{"formula": "freestanding Hf₀.₅Zr₀.₅O₂ membrane with (010) faces and 6 cation layers, derived from the polar oIII polymorph (Pca2_1)", "case": "polar axis along c, alternating Hf and Zr planes, 1 NH₃ adsorbed per 27 Å² surface cell on each side", "xc": "PBEsol on r²SCAN+rVV10 geometries", "remark": "not checked against measurements", "surface energy γ (mean of both faces, relative to the crystal and free NH3 at 0 K) [J/m^2]": 0.88, "formation energy relative to monoclinic P21/c bulk and gas-phase NH₃ at 0 K [meV per cation]": 299.6, "parent-crystal ΔE vs. bulk monoclinic (P21/c) [meV per cation]": 55.2, "adsorption energy per NH₃ relative to the bare film (negative if favorable) [eV]": -1.526}
{"formula": "m-HfO₂ (110) slab in vacuum (P21/c, 8 cation layers)", "case": "clean film held at -1.5% biaxial lattice strain", "xc": "LDA on r²SCAN+rVV10 geometries", "remark": "not checked against measurements", "surface energy γ (mean of both faces, relative to the equally strained crystal) [J/m^2]": 1.79, "excess energy over the strain-free bulk monoclinic polymorph (P21/c) [meV per cation]": 513.1, "ΔE_bulk of the parent crystal at the same strain vs. the strain-free m-phase (P21/c) [meV per cation]": 1.2, "abs(E_vac(top face) − E_vac(bottom face)) [eV]": 0.00}
{"formula": "free-standing (101) slab of tetragonal (P42/nmc) ZrO₂ with 3 cation layers", "case": "pristine surface, indexed using lattice parameters 3.6, 3.6 and 5.2 Å", "xc": "one-shot HSE06 on r²SCAN+rVV10 orbitals and geometries", "remark": "not checked against measurements", "surface energy γ (mean of both faces) [J/m^2]": 1.15, "excess energy over the monoclinic bulk crystal (space group P21/c) [meV per cation]": 640.3, "parent-crystal ΔE vs. bulk monoclinic (P21/c) [meV per cation]": 96.6}